First-principles data

formula & symmetry & theory & remark & ΔE_f [eV per atom] & expt. \\
\hline
magnesium peroxide & #141 & MACE-MPA-0 (machine-learned potential) & - & -1.21 & MgO2 (Pa-3): formation enthalpy -148.9 kcal/mol (298 K) \\
TaZrV2Si4 & #25 & r2SCAN & - & -0.31 & - \\
InGaSbN3 & I4mm & PBE & - & 0.54 & - \\
La2NiGaSb4 & #115 & PBEsol & - & -0.69 & - \\
zirconium titanate & #7 & PBEsol & - & -3.31 & ZrTiO4 (Pbcn): formation enthalpy -2024.1 kJ/mol (298 K) \\
NbWO5 & Amm2 & PBEsol & - & -2.38 & - \\
LaAu & Cmcm & PBEsol & - & -0.79 & - \\
Zn2SnHfO6 & R3 & PBEsol & - & -2.18 & - \\
HfNiGeSi & #6 & PBE & - & -0.34 & - \\
Al3BSb2As2 & #25 & LDA & doubtful: it includes the strain energy of another functional's geometry & -0.01 & - \\
In5PAs4 & #160 & PBE+D3(BJ) & - & -0.18 & - \\
Y3ScCu4 & Im-3m & PBE & - & -0.24 & - \\